Simulation summary

2H-MoTe2 (space group P63/mmc) with Si replacing 2.08% of the Te atoms (5.4×10²⁰ cm⁻³), layered bulk, neutral dopants in a periodic supercell, undoped r2SCAN+rVV10 lattice parameters, without SOC by TASK on r²SCAN+rVV10 geometries (remark: not checked against measurements) => energy of the K conduction valley above the CBM, undoped host 0.027 eV, shift on doping of the K conduction valley relative to the conduction band minimum 0.010 eV, K valley depth below the valence band maximum (undoped host) 0.038 eV, doping-induced change in the energy separation between the valence band maximum and the valence valley at K 0.014 eV
2H-MoS2 (space group P63/mmc) with Sn replacing 4.17% of the Mo atoms (7.7×10²⁰ cm⁻³), layered bulk, q = 0 dopants in a periodic supercell, cell fixed at the host r2SCAN+rVV10 lattice, dopant site mm2, spin-orbit coupling not included by HSE06 on r²SCAN+rVV10 geometries (remark: not checked against measurements; another form is close in energy, and other methods may prefer it) => energy of the K conduction valley above the CBM, undoped host 0.001 eV